Calculated properties

[WC] Sc3FeRu2Si3 (Amm2): net moment = 0.03 μB per atom
[LDA] VSe2 (P-6m2), sheet, 1 layer: net moment = 0.27 μB per atom
[r²SCAN] MnHfF6(10-10) surface (R-3), 6.7 Å thick film: net moment = 0.62 μB per atom
[HSE] HfZrMoO6 (P1): net moment = 0.22 μB per atom
[r²SCAN] NbCrTe5(010) surface (P21/m), 7.6 Å thick film: net moment = 0.36 μB per atom
[optB86b-vdW] TiW2Mn(110) surface (F-43m), 6.5 Å thick film: net moment = 0.28 μB per atom
[HSE] Eu2PBr(11-20) surface (R-3m), 4.2 Å thick film: net moment = 3.50 μB per atom
[GGA-PBEsol] BaCrS2 (P4/nmm): net moment = 0.98 μB per atom
[PBEsol+SOC] Sc2CoGa(110) surface (Fm-3m), 6.8 Å thick film (remark: not the ground state): net moment = 0.09 μB per atom
[WC] RuFeRhGa(110) surface (F-43m), 4.2 Å thick film: net moment = 0.90 μB per atom
[r²SCAN] Co5NiCu(11-20) surface (R3m), 6.1 Å thick film: net moment = 1.45 μB per atom
[r²SCAN] Ti2FeAl3(10-10) surface (P63/mmc), 13.1 Å thick film: net moment = 0.61 μB per atom
[HSE12s] Zn2Ge3O8, (100)-oriented slab, approximately 10 Å thick, indexed in the ordered unit cell, with Cu on the outermost Zn sites: net moment = 0.08 μB per atom
[r²SCAN] K2VBr6 (C2/m), (001) surface, 17.8 Å film: net moment = 0.11 μB per atom
[r2SCAN+rVV10] Ti3Mo2Co (P4/mmm): net moment = 0.04 μB per atom
[r²SCAN] L12 CrPt3(111) surface, 6.7 Å thick film: net moment = 0.86 μB per atom